Within PET-OMAD-S (machine-learned potential), Cd2HgS2Te [P3m1, no. 156] is found to have an elastic constant C44 of 11.14 GPa, a Poisson's ratio (Hill average) of 0.378, a longitudinal speed of sound in a polycrystal of 3.358 km/s, a transverse speed of sound in a polycrystal of 1.488 km/s and an elastic Debye temperature of 165.1 K. Within SevenNet-0 (machine-learned potential), NaLiTaNbO6 [R3, no. 146] is found to have an elastic constant C44 of 42.21 GPa, a Poisson's ratio (Hill average) of 0.280, a longitudinal speed of sound in a polycrystal of 5.400 km/s, a transverse speed of sound in a polycrystal of 2.983 km/s and an elastic Debye temperature of 434.6 K. H-phase Ti2AlN was studied in PET-OMat-S (machine-learned potential), where its elastic constant C44 equals 119.7 GPa. ZrCr4N5 [R-3m, no. 166] was studied in MACE-MPA-0 (machine-learned potential), where its elastic constant C44 equals 102.7 GPa, its Poisson's ratio (Hill average) equals 0.309, its longitudinal speed of sound in a polycrystal equals 6.772 km/s, its transverse speed of sound in a polycrystal equals 3.563 km/s and its elastic Debye temperature equals 561.0 K. Within SevenNet-l3i5 (machine-learned potential), Fe2Pt3Pd3 [P4mm, no. 99] is found to have an elastic constant C44 of 80.33 GPa, a Poisson's ratio (Hill average) of 0.358, a longitudinal speed of sound in a polycrystal of 4.695 km/s, a transverse speed of sound in a polycrystal of 2.211 km/s and an elastic Debye temperature of 301.1 K. CdNaO2 [P4/mmm, no. 123] was studied in SevenNet-0 (machine-learned potential), where its elastic constant C44 equals 29.59 GPa, its Poisson's ratio (Hill average) equals 0.287, its longitudinal speed of sound in a polycrystal equals 4.761 km/s, its transverse speed of sound in a polycrystal equals 2.603 km/s and its elastic Debye temperature equals 367.9 K. Zn2SnGeO6 [R3, no. 146] was studied in SevenNet-l3i5+D3(BJ) (machine-learned potential), where its elastic constant C44 equals 77.11 GPa. Al3Ta3N8 [P-6, no. 174] was studied in SevenNet-l3i5 (machine-learned potential), where its elastic constant C44 equals 36.76 GPa, its Poisson's ratio (Hill average) equals 0.378, its longitudinal speed of sound in a polycrystal equals 5.345 km/s, its transverse speed of sound in a polycrystal equals 2.365 km/s and its elastic Debye temperature equals 328.1 K. MnFeNi6 [Fm-3m, no. 225] was studied in PBE, where its elastic constant C44 equals 134.4 GPa, its largest spin moment on one atom equals 3.214 μB, its Poisson's ratio (Hill average) equals 0.277, its longitudinal speed of sound in a polycrystal equals 6.108 km/s, its transverse speed of sound in a polycrystal equals 3.391 km/s and its elastic Debye temperature equals 501.9 K. Within AM05, rock-salt VC [Fm-3m] is found to have an elastic constant C44 of 198.5 GPa, a Poisson's ratio (Hill average) of 0.217, a longitudinal speed of sound in a polycrystal of 10.31 km/s, a transverse speed of sound in a polycrystal of 6.197 km/s and an elastic Debye temperature of 992.4 K. In experiments on VC (Fm-3m), the Poisson's ratio is 0.22 (cubic). Within PET-OMat-S+D3(BJ) (machine-learned potential), InTe [P-6m2] is found to have an elastic constant C44 of 10.56 GPa and a Poisson's ratio (Hill average) of 0.275. Within SevenNet-l3i5 (machine-learned potential), In2SbAs [P-4m2] is found to have an elastic constant C44 of 18.93 GPa, a Poisson's ratio (Hill average) of 0.327, a Vickers hardness (empirical estimate) of 2.436 GPa, a longitudinal speed of sound in a polycrystal of 3.421 km/s, a transverse speed of sound in a polycrystal of 1.734 km/s and an elastic Debye temperature of 180.4 K. CoCu2Al [R-3m, no. 166] was studied in EAM (force field), where its elastic constant C44 equals 21.22 GPa, its Poisson's ratio (Hill average) equals 0.351, its longitudinal speed of sound in a polycrystal equals 4.205 km/s, its transverse speed of sound in a polycrystal equals 2.014 km/s and its elastic Debye temperature equals 288.1 K. Within GFN1-xTB (tight binding), Al4PAs3 [P-4m2] is found to have an elastic constant C44 of 40.28 GPa, a Poisson's ratio (Hill average) of 0.309, a Vickers hardness (empirical estimate) of 4.544 GPa, a longitudinal speed of sound in a polycrystal of 5.574 km/s, a transverse speed of sound in a polycrystal of 2.932 km/s and an elastic Debye temperature of 350.7 K. Within EAM (force field), Fe2Co2PtAu3 [P4mm] is found to have an elastic constant C44 of 82.42 GPa. Within MACE-MPA-0 (machine-learned potential), Mg6CdO7 [R-3m, no. 166] is found to have an elastic constant C44 of 81.94 GPa, a Poisson's ratio (Hill average) of 0.236, a longitudinal speed of sound in a polycrystal of 7.939 km/s, a transverse speed of sound in a polycrystal of 4.667 km/s and an elastic Debye temperature of 710.2 K.